Calculated properties

1. amorphous InGaZnO4 of low density (5.24 g/cm³), O atom (bonded to 1 In and 2 Zn at 1.85 to 2.12 Å), defect-free, quenched sample 1: DFT (r2SCAN) (remark: such values missed their lab check; a learned potential made the glass) ¹⁷O NMR quadrupolar coupling parameter C_Q 4.54 MHz, EFG tensor asymmetry 0.55